formula & space group & case & functional & remark & result \\
\hline
Hg2ZnSTe2 & Cm & neutral Hg-on-Te antisite (site 3 of 4), 36-atom cell, from the pure elements & DFT-HSE06 & doubtful: it includes the strain energy of another functional's geometry & E$_{f}$ 1.56 eV \\
triclinic Pt$_{2}$NiPdS$_{8}$ (platinum nickel palladium sulfide) & P$\bar{1}$ & - & HSE06+D3(BJ) & - & volume per atom 16.2 Å³/atom \\